With r2SCAN+rVV10, we obtain for Li2ZnSiSe4 (I-42m) (face: (0 0 1)) (remark: with most of the surface rearranged) a share of the equilibrium shape on {001} of 9 %.

With r2SCAN+rVV10, we obtain for Na2Li6Ir6As7 (P-6) (face: (0 0 1)) a mean surface energy of the equilibrium shape of 1.04 J/m², a flatness of the equilibrium shape of 1.17, an elongation of the equilibrium shape of 1, a sphericity of the equilibrium shape of 0.96, a formation energy of a 5 nm particle of -0.320 eV per atom and a share of the equilibrium shape on {0001} of 3 %.

With r2SCAN, we obtain for KNb8O14 (C2/m) a density of 5.91 g/cm³, an energy above competing phases of 8 meV/atom, a cohesive energy of 6.66 eV/atom and a states at Fermi level of 0.12 per eV per atom.

Calculations on La3SnN (R-3m) with PBEsol yield a bulk modulus of 61 GPa.